Crystal	Space group	Case	Theory	Remark	Result
CNNb2	P3m1	point defect Ta_Nb (site 1 of 6), doped with 5.56% tantalum	r2SCAN meta-GGA	-	near-Fermi-level density of states (DOS, window half-width ≈ 0.4 eV) 0.381 states/eV per atom
Ge2Ni3PtSi2	P4mm	point defect Al_Si (10-fold site), biaxial ε_∥ = -1% on (001), 25% Al	r2SCAN meta-GGA	-	near-Fermi-level density of states (DOS, window half-width ≈ 0.4 eV) 0.246 states/eV per atom
platinum nickel silicide (Pt4NiSi5)	P3m1	point defect Au_Pt (site 2 of 4), substitution level 1/12	LAK	-	near-Fermi-level density of states (DOS, window half-width ≈ 0.4 eV) 0.322 states/eV per atom
Cu-Au-Sn compound Cu5AuSn2	Amm2	point defect Pb_Sn (site 2 of 2), doped with 25% lead	r2SCAN meta-GGA	-	near-Fermi-level density of states (DOS, window half-width ≈ 0.4 eV) 0.269 states/eV per atom
fluorite-type LaH2	Fm-3m	neutral H vacancy, 48-atom cell	r2SCAN+D3(BJ)	-	near-Fermi-level density of states (DOS, window half-width ≈ 0.4 eV) 0.333 states/eV per atom
thiospinel Co2NiS4	-	point defect As_S, doped with 12.5% arsenic	r2SCAN meta-GGA	-	near-Fermi-level density of states (DOS, window half-width ≈ 0.4 eV) 0.486 states/eV per atom
TaNbS2F4	P4/mmm	neutral Ta interstitial, 32-atom cell	DFT (PBEsol)	-	near-Fermi-level density of states (DOS, window half-width ≈ 0.4 eV) 0.485 states/eV per atom
Ti8C5	R-3m	-	RPBE	doubtful: the average over energy may be far from the value at the Fermi level itself, and can even change the other way	near-Fermi-level density of states (DOS, window half-width ≈ 0.4 eV) 0.505 states/eV per atom
zirconium tin telluride (ZrSnTe)	P4/nmm	point defect Pb_Zr, substitution level 1/8	DFT (PBE)	-	near-Fermi-level density of states (DOS, window half-width ≈ 0.4 eV) 0.272 states/eV per atom
C2MoSi	P6_3mc	point defect N_C (next to 1 Mo and 3 Si), doped with 25% nitrogen	TPSS	-	near-Fermi-level density of states (DOS, window half-width ≈ 0.4 eV) 0.496 states/eV per atom
Li-Ag compound LiAg7	Fm-3m	point defect Cu_Ag (next to 12 Ag), substitution level 1/28	r2SCAN meta-GGA	-	near-Fermi-level density of states (DOS, window half-width ≈ 0.4 eV) 0.275 states/eV per atom
V-Ir compound VIr3	Pm-3m	neutral point defect Ir_V, cell size N_atoms = 32	DFT (PBEsol)	-	near-Fermi-level density of states (DOS, window half-width ≈ 0.4 eV) 0.735 states/eV per atom
LiYAlSi2	Imm2	neutral Al vacancy, 35-atom cell	DFT (PBE)	-	near-Fermi-level density of states (DOS, window half-width ≈ 0.4 eV) 0.439 states/eV per atom
Ag-Pd-Al compound AgPdAl2	Fm-3m	point defect Si_Al, doped with 12.5% silicon	revPBE	-	near-Fermi-level density of states (DOS, window half-width ≈ 0.4 eV) 0.251 states/eV per atom
ordered Si1.5Sn0.5C	P1	-	r2SCAN meta-GGA	-	near-Fermi-level density of states (DOS, window half-width ≈ 0.4 eV) 0.085 states/eV per atom
ordered Zr0.5Ti0.5Si2	F222	neutral point defect B_i, cell size N_atoms = 36	PW91	-	near-Fermi-level density of states (DOS, window half-width ≈ 0.4 eV) 0.288 states/eV per atom
Zr2Ti3N5	R-3m	-	DFT (PBEsol)	-	near-Fermi-level density of states (DOS, window half-width ≈ 0.4 eV) 0.370 states/eV per atom
ordered Ge2.5Si0.5C	R3m	point defect Al_Si, substitution level 1/4	r2SCAN meta-GGA	-	near-Fermi-level density of states (DOS, window half-width ≈ 0.4 eV) 0.131 states/eV per atom
SrPd2Ge2	I4/mmm	Ga substituting for Ge, 1 in 10	DFT (PBEsol)	-	near-Fermi-level density of states (DOS, window half-width ≈ 0.4 eV) 0.541 states/eV per atom
titanium tungsten oxide (TiWO5)	Pmn2_1	point defect F_O (next to 1 Ti and 1 W), doped with 10% fluorine	optB88-vdW	-	near-Fermi-level density of states (DOS, window half-width ≈ 0.4 eV) 0.228 states/eV per atom
Hf2CN	R-3m	-	r2SCAN meta-GGA	-	near-Fermi-level density of states (DOS, window half-width ≈ 0.4 eV) 0.203 states/eV per atom
niccolite (AsNi)	-	(11-20) face, 5.5 Å slab	r2SCAN meta-GGA	-	near-Fermi-level density of states (DOS, window half-width ≈ 0.4 eV) 0.581 states/eV per atom
Mo-Re compound Mo3Re	P4/mmm	-	DFT (PBEsol)	-	near-Fermi-level density of states (DOS, window half-width ≈ 0.4 eV) 0.809 states/eV per atom; shear modulus (VRH average) 132.7 GPa; Young's modulus (Voigt–Reuss–Hill average) 348.2 GPa; elastic stiffness constant C11 480.2 GPa; elastic stiffness constant C12 230.1 GPa; elastic stiffness constant C13 217.4 GPa
Co-Pt-Ni compound Co2PtNi	Pmmm	neutral point defect H_i, cell size N_atoms = 32	DFT (PBEsol)	-	near-Fermi-level density of states (DOS, window half-width ≈ 0.4 eV) 1.115 states/eV per atom; spin polarisation in the vicinity of the Fermi level -63.75 %; cell spin magnetic moment 36.4 Bohr magnetons; maximum atom-resolved spin moment 1.785 Bohr magnetons
Ge7C	P3m1	P substituting for Ge (site 5 of 7), 1 in 28	DFT (PBEsol)	-	near-Fermi-level density of states (DOS, window half-width ≈ 0.4 eV) 0.162 states/eV per atom
Al3Ga3N5P	P3m1	-	SCAN	-	near-Fermi-level density of states (DOS, window half-width ≈ 0.4 eV) 0.041 states/eV per atom
lithium aluminum nickel selenide (LiAlNi4Se8)	I-4m2	-	r2SCAN meta-GGA	-	near-Fermi-level density of states (DOS, window half-width ≈ 0.4 eV) 0.637 states/eV per atom
NbRuB	P-62m	S substituting for B (9-fold site), 16.7% S	DFT (PBE)	-	near-Fermi-level density of states (DOS, window half-width ≈ 0.4 eV) 0.564 states/eV per atom
CGeSn2	P-4m2	point defect Sb_Ge, substitution level 1/8	DFT (PBE)	-	near-Fermi-level density of states (DOS, window half-width ≈ 0.4 eV) 0.219 states/eV per atom
CFe8N	Fm-3m	point defect Ni_Fe (14-fold site), doped with 12.5% nickel	DFT (PBE)	-	near-Fermi-level density of states (DOS, window half-width ≈ 0.4 eV) 0.902 states/eV per atom; spin polarisation in the vicinity of the Fermi level -28.00 %; cell spin magnetic moment 16.67 Bohr magnetons; maximum atom-resolved spin moment 3.012 Bohr magnetons
Co-Ag-Al compound CoAgAl2	P4/mmm	biaxially strained by -2.4% in the ordered crystal's own (001) plane	TPSS	-	near-Fermi-level density of states (DOS, window half-width ≈ 0.4 eV) 0.348 states/eV per atom; spin polarisation in the vicinity of the Fermi level 19.50 %; maximum atom-resolved spin moment 0.460 Bohr magnetons
lithium iron phosphide (LiFeP)	P4/nmm	point defect Cl_P, substitution level 1/8	rev-vdW-DF2	-	near-Fermi-level density of states (DOS, window half-width ≈ 0.4 eV) 0.420 states/eV per atom